Am2I6Tl (space group P-31m, No. 162) | r²SCAN+rVV10 | computed width of the forbidden gap in the insulating spin sub-band 3.75 eV
Cs2I6KMn (space group P-3m1, No. 164) | r²SCAN+U+rVV10 | computed width of the forbidden gap in the insulating spin sub-band 3.32 eV
CaCl6Cu2K (space group P-1, No. 2) | r²SCAN+U+rVV10 | computed width of the forbidden gap in the insulating spin sub-band 4.85 eV
Li3Ce2MnSe6 (space group C2/m) | r2SCAN | computed width of the forbidden gap in the insulating spin sub-band 1.94 eV
Ca2CuRhO6 (space group P21/c) | r2SCAN | computed width of the forbidden gap in the insulating spin sub-band 2.59 eV
Cl6LiNiRb2 (space group P-3m1, No. 164) | r²SCAN+U+rVV10 | computed width of the forbidden gap in the insulating spin sub-band 2.73 eV
CuK2MnSe4 (space group Fddd, No. 70) | r²SCAN+rVV10 | computed width of the forbidden gap in the insulating spin sub-band 1.64 eV
CaO6RuSr2 (space group P2_1/c, No. 14) | r2SCAN | computed width of the forbidden gap in the insulating spin sub-band 1.40 eV
Cl6Cu2MnNa (space group C2/c, No. 15) | r²SCAN+U | computed width of the forbidden gap in the insulating spin sub-band 3.87 eV
FeNbSn (space group F-43m, No. 216) | r2SCAN | computed width of the forbidden gap in the insulating spin sub-band 0.73 eV
IrMnO6Pd (space group P-31c, No. 163) | r²SCAN+U | computed width of the forbidden gap in the insulating spin sub-band 1.64 eV
AgNpS4Ti (space group Imma, No. 74) | r2SCAN | computed width of the forbidden gap in the insulating spin sub-band 1.14 eV